Simulation summary

According to LAK on r2SCAN geometries, a Ga atom (bonded to 5 O; 2.73 Å from the defect) at interstitial H (charge -1; as a hydroxyl; nearest metals Ga at 2.4 Å, Ga at 2.6 Å, Ga at 2.7 Å, Zn at 3.0 Å and Ga at 3.2 Å) in amorphous gallium zinc oxide with an atomic Ga:Zn ratio of 5:1 (remark: such values missed their lab check; a learned potential made the glass; metals trap two of the electrons) has a ⁷¹Ga C_Q of 10.2 MHz.
According to r²SCAN, a Ga atom (bonded to 4 O; 3.40 Å from the defect) at an O vacancy holding one H (charge -1; as H on metal; the missing O was bonded to 1 In and 2 Ga; nearest metals Ga at 1.6 Å, In at 1.7 Å, Ga at 2.2 Å, Ga at 3.3 Å and In at 3.4 Å) in amorphous indium gallium oxide with an atomic In:Ga ratio of 1:5 (remark: such values missed their lab check; a learned potential made the glass; metals trap two of the electrons, and in HSE06 such forms are almost never as stable as charge +1; includes a lasting rearrangement of the glass) has a ⁷¹Ga C_Q of 13.5 MHz and an asymmetry ηQ of the quadrupole coupling tensor of 0.41.